Computed values

anti-Ruddlesden-Popper Sr4Sb2O in I4/mmm by r²SCAN+rVV10 => V/N 30.2 Å³/atom